hybrid DFT (HSE06) gives interstitial H near the interface of monoclinic HfO2(001) on amorphous SiO2 (0.2 Å into the amorphous SiO2 from interface 2, bonded to 1 O at charge +2, bonded to 1 Hf + 1 Si at charge -1) (remark: one site in one model; a metastable level; includes a wider rearrangement of the stack; its rebonding leaves an atom further out short of a bond; the H stays a proton, with its electrons on the stack's own atoms; this method missed its lab check; includes rebonding) an ε_vert(0→+1) − E_VBM(monoclinic HfO₂) of 0.59 eV, an ionic relaxation energy in charge state +1 after a vertical transition from charge state 0 of 4.12 eV and an offset ΔQ of the potential energy minima in the configuration coordinate diagram, +1/0 of 18.7 amu^½ Å.